Li₄AlTiSi₂O₈(PO₄) in #9 by r2SCAN meta-GGA -> D_calc 2.90 g/cm³, energy relative to competing phases 100 meV per atom, cohesive energy 5.73 eV/atom
CaYCuSe₃ in #63 by r2SCAN meta-GGA -> D_calc 5.11 g/cm³, energy relative to competing phases -6 meV per atom, cohesive energy 4.69 eV/atom
LiSn3 in I4/mmm by r²SCAN+rVV10 -> D_calc 6.22 g/cm³, energy relative to competing phases 98 meV per atom, cohesive energy 3.08 eV/atom, electronic DOS g(E_F) 0.36 per eV per atom
Mn₅Ge in #65 by r2SCAN meta-GGA -> D_calc 6.90 g/cm³, energy relative to competing phases 23 meV per atom, cohesive energy 3.42 eV/atom, electronic DOS g(E_F) 0.66 per eV per atom
calcium nitride in #164 by r2SCAN meta-GGA -> D_calc 2.87 g/cm³, energy relative to competing phases 87 meV per atom, cohesive energy 4.03 eV/atom [experiment: Ca3N2 (Ia-3): density 2.63 g/cm³ (given as specific gravity)]
MgZnSnO4 in P4122 by r2SCAN meta-GGA -> D_calc 5.64 g/cm³, energy relative to competing phases -18 meV per atom, cohesive energy 4.66 eV/atom
CsV4S8 in C2 by r2SCAN meta-GGA -> D_calc 2.94 g/cm³, energy relative to competing phases 11 meV per atom, cohesive energy 4.49 eV/atom
Ho₃Cu₄Ge₄ in #71 by r2SCAN meta-GGA -> D_calc 9.14 g/cm³, energy relative to competing phases -30 meV per atom, electronic DOS g(E_F) 0.19 per eV per atom
orthorhombic SmVO₃ by r²SCAN+U+rVV10 -> D_calc 7.18 g/cm³, energy relative to competing phases -109 meV per atom [experiment: density 7.03 g/cm³ (perovskite, from unit-cell volume)]
CaReB₄ in #55 by r2SCAN meta-GGA -> D_calc 7.24 g/cm³, energy relative to competing phases -18 meV per atom, cohesive energy 6.18 eV/atom
CsNdO₂ in #194 by HSEsol -> D_calc 6.57 g/cm³, energy relative to competing phases -70 meV per atom [experiment: CsNdO2 (β-RbScO2 type, P-6m2): density 6.28 g/cm³ (powder)]
ThCr2Si2-type BaZn₂As₂ by r2SCAN meta-GGA -> D_calc 6.02 g/cm³, energy relative to competing phases 28 meV per atom, cohesive energy 2.96 eV/atom, electronic DOS g(E_F) 0.01 per eV per atom
SrHg2Cd9 in I41/amd by r2SCAN meta-GGA -> D_calc 8.93 g/cm³, energy relative to competing phases 14 meV per atom, cohesive energy 1.19 eV/atom, electronic DOS g(E_F) 0.23 per eV per atom
Pt8Pb in C2/m, no spin by r2SCAN meta-GGA -> D_calc 20.02 g/cm³, cohesive energy 5.37 eV/atom, electronic DOS g(E_F) 0.76 per eV per atom
Mg₈Be₇SnTe₁₆ in #82 by HSEsol -> D_calc 4.45 g/cm³, energy relative to competing phases 85 meV per atom
titanium nitride by r2SCAN meta-GGA -> D_calc 5.42 g/cm³, energy relative to competing phases -66 meV per atom, cohesive energy 6.67 eV/atom, electronic DOS g(E_F) 0.41 per eV per atom [experiment: density 5.4 g/cm³ (cubic, 293 K), cohesive energy 305 kcal/mol, or 6.61 eV per atom]
BaAuZn₂Ge in #107 by r2SCAN meta-GGA -> D_calc 8.10 g/cm³, energy relative to competing phases 6 meV per atom, cohesive energy 2.97 eV/atom, electronic DOS g(E_F) 0.33 per eV per atom
TbTeI in #59 by HSE06+D3 -> D_calc 6.35 g/cm³, energy relative to competing phases 50 meV per atom
LaFe₂Ge₂ in #139 by r2SCAN meta-GGA -> D_calc 7.18 g/cm³, energy relative to competing phases 41 meV per atom, cohesive energy 4.64 eV/atom, electronic DOS g(E_F) 0.55 per eV per atom
Ag₃AsSe₃ in #161 by r²SCAN+rVV10 -> D_calc 6.57 g/cm³, energy relative to competing phases 21 meV per atom, cohesive energy 3.07 eV/atom
KPt5 in P6/mmm by r2SCAN meta-GGA -> D_calc 15.09 g/cm³, cohesive energy 5.00 eV/atom, electronic DOS g(E_F) 0.79 per eV per atom
Ta₂OsB₂ in #128 by r2SCAN meta-GGA -> D_calc 16.07 g/cm³, energy relative to competing phases 11 meV per atom, cohesive energy 7.99 eV/atom, electronic DOS g(E_F) 0.38 per eV per atom
Lu₁₂Ta₃TcO₂₈ in #5 by r2SCAN meta-GGA -> D_calc 9.48 g/cm³, energy relative to competing phases 13 meV per atom, cohesive energy 7.21 eV/atom
Hf₂Nb₂C₃ in #12 by r2SCAN meta-GGA -> D_calc 10.23 g/cm³, energy relative to competing phases 20 meV per atom, cohesive energy 7.77 eV/atom, electronic DOS g(E_F) 0.30 per eV per atom
Na₅Au₄Zn₄ in #87 by r2SCAN meta-GGA -> D_calc 7.09 g/cm³, energy relative to competing phases 53 meV per atom, cohesive energy 2.16 eV/atom, electronic DOS g(E_F) 0.35 per eV per atom
MgCo₄P₁₂O₃₆ in #1 by r2SCAN meta-GGA -> D_calc 3.28 g/cm³, energy relative to competing phases 18 meV per atom, cohesive energy 5.24 eV/atom, electronic DOS g(E_F) 0.39 per eV per atom
YSc₁₅Ge₁₆O₅₆ in #166 by r2SCAN meta-GGA -> D_calc 5.25 g/cm³, energy relative to competing phases 0 meV per atom, cohesive energy 6.02 eV/atom
Zr₆P₂O in #12 by DFT-LDA -> D_calc 6.84 g/cm³, energy relative to competing phases 18 meV per atom, electronic DOS g(E_F) 0.57 per eV per atom
Ca₂Fe₇O₁₁ in #12 by r²SCAN+U -> D_calc 5.03 g/cm³, energy relative to competing phases 13 meV per atom
NiVF₆ in #148 by r²SCAN+rVV10 -> D_calc 4.10 g/cm³, energy relative to competing phases -24 meV per atom, cohesive energy 4.71 eV/atom
LaTiN₂ in #129 by r2SCAN meta-GGA -> D_calc 6.21 g/cm³, energy relative to competing phases 56 meV per atom, cohesive energy 6.23 eV/atom, electronic DOS g(E_F) 0.33 per eV per atom
Sc₃SiTe₂ in #12 by r2SCAN meta-GGA -> D_calc 4.83 g/cm³, energy relative to competing phases 3 meV per atom, cohesive energy 4.74 eV/atom, electronic DOS g(E_F) 0.43 per eV per atom